Computed values

ordered Ta0.5Nb0.5MoP2 (Amm2); r2SCAN meta-GGA; electron-phonon coupling parameter 0.282; electronic mean free path ℓ at 300 K 7.730 nm
CdLa3O (Pm-3m); OFR2 (remark: doubtful); electronic density of states near the Fermi level (within about 0.2 eV) 0.653 states/eV per atom
AgCuMn2O4 (P-6m2); optB88-vdW (remark: not the ground state; doubtful: it includes the strain energy of another functional's geometry); formation energy from the elements -1.37 eV per atom
VNi6Bi (P4/mmm), under biaxial strain of -3% in the (001) plane, other dimensions fixed; r2SCAN meta-GGA (remark: doubtful: the average over energy may be far from the value at the Fermi level itself, and can even change the other way); electronic density of states near the Fermi level (within about 0.2 eV) 0.695 states/eV per atom
PbRuTeO6 (P312), at 10 GPa; vdW-DF2; total magnetic moment per atom 0.22 μB/atom
RbCl3 (R-3m); HSE06 hybrid DFT; formation energy from the elements -1.01 eV per atom
RbO4Cl (I-42m); DD-PBE0; computed bandgap energy 10.87 eV
Ag3PdAl3 (I4mm); r2SCAN meta-GGA (remark: doubtful: the cell and its end members may not have kept one structure); mixing energy relative to Ag4Al3 and Pd4Al3 in the Immm structure -33.82 meV atom⁻¹
AcScTeO6 (P312), +2% [0001] uniaxial strain; HSE06 hybrid DFT; computed bandgap energy 4.89 eV
ZrPd2In (P6_3/mmc); PET-OMAD-S (machine-learned potential); softest optical mode frequency at q = 0 (negative if unstable) 59.24 cm^-1
RbNa2H2F (I4/mmm); GGA-PBEsol; elastic Debye temperature θD 306.1 K
Cu4TiTe2S2 (Fmm2); r2SCAN+SOC; conduction-band effective mass 0.64 m_e
ordered Ge0.5Si3.5C (R3m), ε_biax = -3% in the (0001) plane; PET-MAD-S 1.6 (machine-learned potential); softest optical mode frequency at q = 0 (negative if unstable) 80.28 cm^-1
Fe3PdP (Pm-3m); PET-OMat-S (machine-learned potential); formation energy from the elements 0.29 eV per atom
PtCo2Al (I-4m2); GGA-PBEsol; softest optical mode frequency at q = 0 (negative if unstable) 140.2 cm^-1
Hf3Si2 (P4/mbm), ε_biax = -1% in the (110) plane; MACE-MPA-0 (machine-learned potential); softest optical mode frequency at q = 0 (negative if unstable) 82.53 cm^-1
Hf3TaC2N2 (P4/mmm); PET-OMat-S (machine-learned potential); bulk modulus B0 264 GPa
TiRuIrPt (Pmmm); MACE-MPA-0 (machine-learned potential) (remark: without LO-TO splitting); maximum zone-center phonon frequency (no LO-TO splitting) 201 cm^-1
AuRhCu2 (P4/mmm); OFR2; formation energy from the elements 0.06 eV per atom
SrCaAgSb (F-43m); MACE-MPA-0 (machine-learned potential); softest optical mode frequency at q = 0 (negative if unstable) 66.39 cm^-1
Ta2W3Ti2 (R-3m); GGA-PBEsol; volume per atom 16.2 Å3/atom
alpha-Bi2Te3, at 6 GPa; r2SCAN+D3(BJ); computed bandgap energy 0.37 eV; vs measured: Bi2Te3 (R-3m) at ambient pressure: band gap 0.13 eV (298 K)
AlN; r2SCAN meta-GGA; formation energy from the elements -1.63 eV per atom; vs measured: formation enthalpy -318 kJ/mol (298.15 K)
ordered Rb0.5Na0.5CdP (P4mm), at the lattice parameters of RbNaMg2P2; optB88-vdW; computed bandgap energy 0.25 eV